First-principles data

| compound | case | theory | remark | ⁷¹Ga quadrupole coupling constant (C_Q) [MHz] |
|---|---|---|---|---|
| InGaZnO4 (amorphous, low density, 5.53 g/cm³) | Ga atom (bonded to 4 O; 3.58 Å from the defect) at an O vacancy (charge +2; the missing O was bonded to 1 In, 1 Ga and 1 Zn; nearest metals Ga at 2.0 Å, Zn at 2.1 Å, In at 2.3 Å, Ga at 2.6 Å and Ga at 3.3 Å) | HSE06 on r²SCAN geometries | such values missed their lab check; a learned potential made the glass; includes a lasting rearrangement of the glass | 22.8 |